First-principles data

| Formula | Symmetry | Case | Theory | Remark | Result |
|---|---|---|---|---|---|
| PbS2Sn2Te | Cmc21 | - | PBEsol | doubtful | harmonic mean of the directional hole effective masses 0.262 m0 |
| ClCrS | - | 2D slab, parallel bilayer, Cl-on-Cl stacking | LDA | doubtful | conduction band minimum below the vacuum level 5.65 eV |